Calculated properties

r2SCAN run on CuCo3Mg2O6 (Pm) (remark: not the ground state; doubtful: the cell and its end members may not have kept one structure) finished: MgCu2O3–MgCo2O3 mixing energy (Pmmn endmembers as reference) = 9.716 meV atom⁻¹
MGGAC run on RbAuTe (P63/mmc), (11-20) surface, 4.7 Å film finished: CBM depth below vacuum = 2.0 eV
r2SCAN run on SnRh2Y (P63/mmc), (10-10) slab, 7.7 Å film finished: work function Φ = 3.7 eV
r²SCAN+SOC run on Zn2BaSi2O7 (Cmcm), substitutional mercury impurity at the zinc site, 12.5% Hg finished: theoretical largest energy gap near the Fermi level = 3.316 eV, theoretical E_gap (HOMO-LUMO) = 3.316 eV